{"compound": "free-standing (0001) film of 5 cation layers cut from layered hexagonal (P63/mmc) ZnO", "system": "bare slab, Miller indices for a 3.4 × 3.4 × 4.4 Å cell", "method": "one-shot HSE06 on r2SCAN+rVV10 orbitals and geometries", "remark": "not checked against measurements; the k-mesh can miss a band edge", "energy from the valence band maximum to the vacuum level (average of both surfaces) [eV]": 6.83, "depth of the conduction band minimum below the vacuum level, averaged over both faces [eV]": 3.81, "calculated bandgap (counting any surface states) [eV]": 3.02}
{"compound": "conversion of surface-bound cyclo[C(CHCH2)CHCHCHCHCH] to cyclo[C(CHCH)CHCHCHCHCH] by O adatoms, with OH* as co-product, on Mo(321)", "method": "RPBE//rev-vdW-DF2", "remark": "not checked against measurements", "reaction energy relative to isolated adsorbed species, without coadsorbate interactions [eV]": 0.50}